At the r2SCAN with half a core hole level, an O atom (neighbours Ga at 1.81 Å (which has 4 O), Ga at 2.03 Å (6 O), Ga at 2.05 Å (5 O), Ga at 2.19 Å (5 O); 2.34 Å from the defect) at an O vacancy (charge +2; the missing O was bonded to 3 Ga; nearest metals Ga at 2.1 Å, Ga at 2.5 Å, Ga at 2.8 Å, Ga at 3.1 Å and Ga at 3.2 Å) in amorphous In-Ga oxide (In:Ga = 1:5) (1 eV broadening, energy scale calibrated to ZnO's measured peak) (remark: not checked against measurements; a learned potential made the glass) shows a maximum cross-section σ_max of the 1st of 2 O K-edge absorption peaks of 1.09 Mb and a σ_peak (O K-edge, 2nd of 2 peaks) of 1.11 Mb.
At the DD-r2SCAN level, the vacancy-C pair (VAl–CN) in w-AlN (net magnetization 0 μB (q = 0), 1 μB (q = -1), metastable geometry for q = 0) (remark: one charge is never the lowest (negative U); the same atoms are lower as another defect; a lower electronic state was found; such values missed their lab check) shows a vertical emission energy for radiative electron capture at charge state 0 of 5.37 eV, a vertical absorption energy for exciting an electron from the defect at charge -1 to the conduction band of 6.42 eV, an Eem for hole capture at q = -1 (vertical, if radiative) of 0.23 eV and an E_opt (vertical), hole photoionization to the valence band from charge 0 of 1.27 eV.
According to HSE06, Rh on Zn's site in wurtzite ZnO [P63mc] (charge +1, spin 1, about C3v symmetry, nucleus: O with 3 Zn at 1.98 Å and 1 Rh at 2.08 Å, 2.08 Å from the atom with the most spin) has an isotropic hyperfine parameter a for ¹⁷O of 0.94 MHz, an electron–nuclear dipolar coupling constant T for ¹⁷O (A∥ = A_iso + 2T) of 1.12 MHz, an oxygen-17 quadrupole coupling constant (QCC) of -2.69 MHz, an EFG asymmetry parameter η of 0.00, a net unpaired spin inside the atomic Voronoi polyhedron of -0.024 electrons and a net p-electron spin within the atom's projector augmented-wave sphere of -0.020 electrons.
According to DD-PBE0 on r2SCAN geometries, an added Ti atom in a-Si4O5N2 (average of the lowest-energy sites of the cells) (remark: not checked against measurements; a learned potential made the glass) has a (0/+1) thermodynamic transition level above the valence band edge of 4.00 eV.
At the r2SCAN+rVV10 level, a shorted capacitor of wurtzite Al0.75Y0.25N (0001) between W(110) electrodes (8 cation planes thick, ordered alloy with zigzag chains of the rarer cation, bcc W strained to fit the film, single domain) (remark: not checked against measurements; the electrode is strained by up to 5.4%; an interface reacted) shows an out-of-plane polarization at the film center normalized to the bulk value of 103 %.
At the r2SCAN+rVV10 level, the reaction H(g) + SiH2Cl* → SiH2* + HCl(g) (abstraction by a radical) at a surface Si atom on otherwise H-terminated 4H-SiC(11-20) (C-H at a neighbouring site, 1.07 nm² periodic surface cell) (remark: the reference surface relaxed to a lower form) shows a zero-point energy correction to the adsorption energy before reaction of 0.01 eV and a ZPE(separated products) − ZPE(separated reactants) of 0.08 eV.
At the DD-PBE0 on HSE06 geometries level, the vacancy-Zn pair (VO–ZnSn) in rutile SnO2 [P4_2/mnm, #136] (charge +1, spin 1/2, about Cs symmetry, nucleus: Sn with 6 O at 2.02 to 2.15 Å, 2.15 Å from the atom with the most spin) shows a net unpaired spin inside the atomic Voronoi polyhedron of -0.006 electrons.
At the r2SCAN+rVV10 + harmonic transition-state theory level, an intact Al-O bond near the interface of amorphous Al2O3 on single-layer MoS2 (2.1 Å into the amorphous Al2O3 from interface 1, total charge 0, reaction: Al-O + H2 → Al-H + H-O) (remark: one path at one site in one model; may include a change elsewhere in the stack; only H's modes are counted, with one too many at the saddle; no tunnelling; not checked against measurements) shows a kf,H/kf,D at 125 °C of 1.0 and a kf,H/kf,D at 400 °C of 1.2.